First-principles data

crystal & space group & case & functional & remark & conduction band minimum below the vacuum level [eV] \\
\hline
ZrGeTe4 & Cmc2_1, No. 36 & (110)-oriented surface, 3.8 Å thick layer & r²SCAN & - & 3.93 \\
indium phosphide & - & (110) film, ca. 8 Å thick & r²SCAN & - & 3.90 \\
cubic K2PtBr6 & Fm-3m & (111) surface, 11.5 Å film & SCAN & - & 4.87 \\
CdZn2O3 & Imm2, No. 44 & (010)-oriented surface, 20.4 Å thick layer & revPBE & - & 5.35 \\
SnGe3S4 & - & sheet & PBE & doubtful & 3.42 \\
ordered Cd0.5Hg0.5S & P3m1, No. 156 & (11-20)-oriented surface, 4.2 Å thick layer & HSE06@PBE & - & 3.73 \\
ZrSSe & - & sheet & PBE & - & 5.12 \\
Sn2SiGe3 & P3m1, No. 156 & (11-20)-oriented surface, H-terminated 6.3 Å slab & r²SCAN & - & 3.33 \\
B3As2Sb & P3m1, No. 156 & (11-20)-oriented surface, 7.0 Å thick layer & PW91 & - & 4.70 \\
Ta2ZnS4 & P-3m1, No. 164 & sheet, 1L & r²SCAN & - & 5.20 \\
WMoS2Se2 & Cm & sheet, 1 layer & r²SCAN+D3(BJ) & - & 4.04 \\
MgSnSTe & R3m, No. 160 & (11-20)-oriented surface, 18.3 Å thick layer & LDA & - & 3.97 \\